Simulation summary

When the reaction Te (adatom) + Sb (top layer) → Te (top layer) + Sb (adatom) (incorporation of an adatom) on GaSb(110) surface without adsorbates (1.58 nm² cell) is calculated with r²SCAN+rVV10, the bond length averaged over the Te adatom's bonds to the host lattice is 2.79 Å and the mean bond length ⟨d(Te–host)⟩ for Te in the first surface layer is 2.68 Å.